Q: What does scalar-relativistic MP2 give for the Mg–As pair (neutral atoms, isolated) (most stable electronic state found, E = 0 for the dissociated atoms) (remark: not checked against measurements)?
A: The V(r = 1.2 Å) is 30.61 eV, the V(r = 1.3 Å) is 21.65 eV, the V(r = 1.4 Å) is 15.44 eV, the V(r = 1.5 Å) is 11.02 eV, the V(r = 1.6 Å) is 7.528 eV and the V(r = 1.8 Å) is 3.069 eV.

Task: estimate the scalar-relativistic LDA result for an isolated pair of neutral O and Si atoms (lowest electronic state found, relative to the separate atoms) (remark: not checked against measurements).
Answer: V(r = 0.1 Å) 8476.8 eV, V(r = 0.125 Å) 5950.9 eV, V(r = 0.15 Å) 4399.7 eV, V(r = 0.2 Å) 2655.8 eV, V(r = 0.25 Å) 1713.6 eV and V(r = 0.3 Å) 1141.7 eV

Q: What does scalar-relativistic Hartree-Fock give for the In–Ba pair (neutral atoms, isolated) (most stable electronic state found, E = 0 for the dissociated atoms) (remark: not checked against measurements)?
A: The V(r = 2.4 Å) is 2.641 eV, the V(r = 2.6 Å) is 1.144 eV and the V(r = 2.8 Å) is 0.322 eV.

Task: estimate the scalar-relativistic r²SCAN result for the S–Y pair (neutral atoms, isolated) (most stable electronic state found, E = 0 for the dissociated atoms) (remark: not checked against measurements).
Answer: V(r = 0.2 Å) 11388.7 eV, V(r = 0.25 Å) 6973.5 eV, V(r = 0.3 Å) 4551.1 eV, V(r = 0.35 Å) 3147.0 eV, V(r = 0.4 Å) 2273.2 eV and V(r = 0.45 Å) 1652.5 eV

Task: estimate the scalar-relativistic CCSD(T) result for the Mo–Ir pair (neutral atoms, isolated) (most stable electronic state found, E = 0 for the dissociated atoms) (remark: not checked against measurements; lacks spin-orbit coupling, which matters here).
Answer: V(r = 1.8 Å) -1.533 eV and V(r = 2 Å) -3.449 eV

Task: estimate the scalar-relativistic Hartree-Fock result for the V–In pair (neutral atoms, isolated) (most stable electronic state found, E = 0 for the dissociated atoms) (remark: not checked against measurements).
Answer: V(r = 0.6 Å) 1042.1 eV, V(r = 0.7 Å) 593.9 eV, V(r = 0.8 Å) 361.1 eV, V(r = 0.9 Å) 231.9 eV, V(r = 1 Å) 154.4 eV and V(r = 1.1 Å) 105.2 eV

Q: What does scalar-relativistic Hartree-Fock give for the Ne–Co pair (neutral atoms, isolated) (most stable electronic state found, E = 0 for the dissociated atoms) (remark: not checked against measurements)?
A: The V(r = 1.6 Å) is 3.716 eV, the V(r = 1.8 Å) is 1.996 eV, the V(r = 2 Å) is 1.199 eV, the V(r = 2.2 Å) is 0.764 eV, the V(r = 2.4 Å) is 0.496 eV and the V(r = 2.6 Å) is 0.322 eV.

Q: What does scalar-relativistic CCSD(T) give for the Mn–Cs pair (neutral atoms, isolated) (most stable electronic state found, E = 0 for the dissociated atoms) (remark: not checked against measurements)?
A: The V(r = 1.5 Å) is 22.99 eV, the V(r = 2.8 Å) is 1.103 eV, the V(r = 3 Å) is 0.711 eV and the V(r = 3.25 Å) is 0.307 eV.